Calculated properties

[AM05] SnY3C (space group #221): V/N = 22.6 Å^3/atom